We ran r²SCAN + T-matrix and Boltzmann transport on a Se-for-As substitution in zinc-blende indium monoarsenide (defect charge +1, concentration 1e20 cm⁻³, carrier-phonon scattering not included) (remark: this method missed its lab check on dopants that give free carriers; the defect's scattering is probably a little low; the host's gap nearly or wholly closes in this functional) and found that its mean defect scattering rate of 0.5 THz phonons is 0.0073 ns⁻¹, its mean defect scattering rate of 1 THz phonons is 0.48 ns⁻¹, its mean defect scattering rate of 1.5 THz phonons is 8.0 ns⁻¹ and its mean defect scattering rate of 2 THz phonons is 5.1 ns⁻¹. When a surface Ga atom (bonded to 5 O; 4.4 Å below the adsorbate-free surface's top heavy atom) beside reacted SiH2I2 (split into SiH2 (on O), I (on Zn) and I (on In)) on a-InGaZnO₄ functionalized with OH at 6.9 groups/nm² (surface coverage 0.86 nm⁻²) is calculated with HSE06 ΔSCF on r²SCAN+rVV10 geometries (remark: its lab check passed, but had no case like this; one small patch, and a learned potential made the glass; the surface is metastable, as it has a lower form; other products may be lower), the gallium 2p3/2 core-electron binding energy shift (ΔCEBE) from the same level in the substrate is 0.27 eV. When the fcc Cu(111) / 3 atomic planes of Ta-terminated rock-salt TaN(111) / hcp Ru(0001) junction (stacking sequence from the bottom, 13:9:12 surface-cell match, coherency strain at most 1.4%, relative azimuthal rotation of close-packed rows between neighbours 14° then 30°) is calculated with r2SCAN (remark: an idealized interface), the upper-interface interlayer spacing, TaN–Ru is 2.23 Å, the minimum N-Ru distance at the interface between the TaN and the upper Ru is 3.57 Å and the minimum Ta-Ru distance at the interface between the TaN and the upper Ru is 2.46 Å. When a Li interstitial defect in carbon in #227 (defect charge +1, concentration 1e20 cm⁻³, carrier-phonon scattering not included) is calculated with r²SCAN + T-matrix and Boltzmann transport (remark: this method missed its lab check on dopants that give free carriers), the reduction in lattice thermal conductivity at 300 K is 45 % and the 1/κ_defective − 1/κ_pristine at 300 K is 0.34 m K/kW. When the aqueous half-reaction [WO4]²⁻ + 2 H2O + H⁺ + e⁻ ⇌ [WO(OH)5]²⁻ is calculated with ωB97M-V/SMD//B3LYP-D4 with 12 explicit outer waters (remark: the method's mean absolute error on like measurements is 0.19 V), the E° vs SHE is -0.81 V. When the reaction O-H* + SiMe2Cl2 → O-SiMe2Cl* + HCl (SiMe2Cl2 = dichlorodimethylsilane) on amorphous SiO₂ with 4.1 OH per 100 Å² of surface (in-plane cell area 1.45 nm²) is calculated with rev-vdW-DF2//r²SCAN+rVV10 (remark: not checked against measurements; one patch of a glass that a learned potential made; the reference surface relaxed to a lower form; the slab has a lower form), the adsorbed-product state energy with respect to the isolated reactants is -0.58 eV, the reaction energy to the fully separated products, referenced to the separated reactants is -0.32 eV and the energy required to desorb the gaseous product is 0.25 eV. When a substitutional Pt dopant in diamond-cubic germanium in #227 (neutral, defect concentration 1 × 10²⁰ cm⁻³) is calculated with PBEsol (partly with r²SCAN force constants) + T-matrix and Boltzmann transport (remark: the same calculation in r2SCAN missed its lab check; rough, as its electronic state depends on the k-points; the host's gap nearly or wholly closes in this functional; rough, as an atom is too loosely held to be harmonic; the force constants are rough), the mean phonon-defect scattering rate at 0.5 THz (force-constant perturbation only) is 47 ns⁻¹, the mean phonon-defect scattering rate at 1 THz (force-constant perturbation only) is 45 ns⁻¹, the mean phonon-defect scattering rate at 1.5 THz (force-constant perturbation only) is 26 ns⁻¹, the mean phonon-defect scattering rate at 2 THz (force-constant perturbation only) is 57 ns⁻¹, the mean phonon-defect scattering rate at 3 THz (force-constant perturbation only) is 65 ns⁻¹ and the mean phonon-defect scattering rate at 4 THz (force-constant perturbation only) is 8.9 ns⁻¹. We ran r2SCAN on an O atom (bonded to 3 Ga; 3.57 Å from the defect) at interstitial H (charge -1; as H on metal; nearest metals Ga at 1.5 Å, Ga at 1.9 Å, Ga at 2.9 Å, Ga at 3.2 Å and Ga at 3.3 Å) in Ga₂O₃ (amorphous) (remark: not checked against measurements; a learned potential made the glass; usually not the lowest form at this charge; without the cell's charged background, about 0.2 eV higher per unit of positive charge; with the core hole its sign may differ) and found that its initial-state chemical shift of the O 1s binding energy from its mean in the defect-free film is -0.15 eV and its change in the atom's initial-state O 1s binding energy on introducing the defect is -0.09 eV.